Task: estimate the HSE06 ΔSCF result for a Si atom (bonded to 3 Si at 2.36 to 2.60 Å and 1 Ge at 2.41 Å; 2.1 Å from the defect's centre; 0.5 Å into the Si from the interface) at a Ge vacancy (charge -2; 0.7 Å into the Si0.5Ge0.5 from the interface) in a stack of heteroepitaxial Si0.5Ge0.5 on Si(001) constrained to the substrate's in-plane lattice constant (remark: atoms' shifts narrowly missed their lab check; one small model of the interface; the frozen core made Si's shifts 12% too large in test molecules).
Answer: XPS binding-energy shift of Si 2p from the same atom's defect-free value -0.78 eV

Q: What does r2SCAN ΔSCF on HSE06 geometries give for a Si atom (bonded to 1 F at 1.57 Å and 3 O at 1.62 to 1.64 Å; bonded to the added F; 3.8 Å into the amorphous SiO2 from the interface) at a Si dangling bond (backed by three O) with added F (charge 0; 4.0 Å into the amorphous SiO2 from the interface) in a stack of SiO2 on Si(001) (model 4) (remark: atoms' shifts narrowly missed their lab check; one small model of the interface; the frozen core made Si's shifts 12% too large in test molecules; includes this model's interface dipole)?
A: The binding-energy shift of the Si 2p photoemission line from its mean position in the defect-free Si interior is 4.35 eV.